## isolated F⁰–Kr⁰ atom pair, lowest state found, impact parameter b = 0, vs. E<sub>cm</sub>
scalar-relativistic CCSD(T) results
remark: not checked against measurements
distance of closest approach (at 1 eV): 1.868 Å
distance of closest approach (at 3 eV): 1.631 Å
distance of closest approach (at 10 eV): 1.352 Å
distance of closest approach (at 30 eV): 1.102 Å
distance of closest approach (at 100 eV): 0.861 Å
distance of closest approach (at 300 eV): 0.654 Å

## isolated Ti⁰–Lu⁰ atom pair, lowest state found, impact parameter b = 0, vs. E<sub>cm</sub>
scalar-relativistic CCSD(T) results
remark: not checked against measurements; less sure, as one determinant describes the pair poorly
distance of closest approach (at 1 eV): 2.002 Å
distance of closest approach (at 3 eV): 1.801 Å

## isolated Cu⁰–Re⁰ atom pair, lowest state found, impact parameter b = 0, vs. E<sub>cm</sub>
scalar-relativistic r2SCAN results
remark: not checked against measurements
distance of closest approach (at 300 eV): 0.863 Å
distance of closest approach (at 1000 eV): 0.652 Å
distance of closest approach (at 3000 eV): 0.4778 Å

## isolated S⁰–Bi⁰ atom pair, lowest state found, impact parameter b = 0, vs. E<sub>cm</sub>
scalar-relativistic MP2 results
remark: not checked against measurements
distance of closest approach (at 300 eV): 0.864 Å
distance of closest approach (at 1000 eV): 0.619 Å
distance of closest approach (at 3000 eV): 0.4303 Å

## isolated O⁰–Y⁰ atom pair, lowest state found, impact parameter b = 0, vs. E<sub>cm</sub>
scalar-relativistic PBE0 results
remark: not checked against measurements
distance of closest approach (at 1 eV): 1.316 Å
distance of closest approach (at 3 eV): 1.279 Å
distance of closest approach (at 10 eV): 1.185 Å
distance of closest approach (at 30 eV): 1.038 Å
distance of closest approach (at 100 eV): 0.839 Å
distance of closest approach (at 300 eV): 0.644 Å

## isolated F⁰–Re⁰ atom pair, lowest state found, impact parameter b = 0, vs. E<sub>cm</sub>
scalar-relativistic MP2 results
remark: not checked against measurements; lacks spin-orbit coupling, which matters here
distance of closest approach (at 1 eV): 1.445 Å
distance of closest approach (at 3 eV): 1.397 Å
distance of closest approach (at 10 eV): 1.269 Å
distance of closest approach (at 30 eV): 1.105 Å
distance of closest approach (at 100 eV): 0.890 Å

## isolated S⁰–Sr⁰ atom pair, lowest state found, impact parameter b = 0, vs. E<sub>cm</sub>
scalar-relativistic PBE0 results
remark: not checked against measurements
distance of closest approach (at 1 eV): 1.852 Å
distance of closest approach (at 3 eV): 1.775 Å
distance of closest approach (at 10 eV): 1.601 Å
distance of closest approach (at 30 eV): 1.341 Å
distance of closest approach (at 100 eV): 1.050 Å
distance of closest approach (at 300 eV): 0.780 Å

## isolated Mo⁰–Rh⁰ atom pair, lowest state found, impact parameter b = 0, vs. E<sub>cm</sub>
scalar-relativistic LDA results
remark: not checked against measurements
distance of closest approach (at 1 eV): 1.622 Å
distance of closest approach (at 3 eV): 1.577 Å
distance of closest approach (at 10 eV): 1.476 Å
distance of closest approach (at 30 eV): 1.325 Å
distance of closest approach (at 100 eV): 1.113 Å
distance of closest approach (at 300 eV): 0.905 Å